Calculated properties

* AcAlN2 [P212121]: r2SCAN bulk modulus 120 GPa
* CuAu-type GaInP2, temperature: 300: r2SCAN phonon thermal conductivity κph in the direction where it is highest, from the Boltzmann equation with r2SCAN at 300 K 62.58 W/(m·K), isotope-pure κph at T = 300 K, averaged over directions (BTE, r2SCAN) 61.43 W/(m·K), τ_4ph⁻¹/τ_tot⁻¹ for heat-carrying modes (r2SCAN-BTE, T = 300 K) 25.0 %, phonon mean free path at 50% cumulative lattice thermal conductivity at 300 K (BTE, r2SCAN) 493.6 nm, κL along a at 300 K (BTE, r2SCAN) 62.58 W/(m·K), κL along b at 300 K (r2SCAN, phonon BTE) 62.58 W/(m·K)
* Li4YZnP3 [R3m]: r²SCAN+rVV10 magnetization M 0.0 μB/atom
* K2SrBeI4Br2 [C2/c]: r2SCAN modulus of elasticity in shear 4 GPa, tensile modulus 12 GPa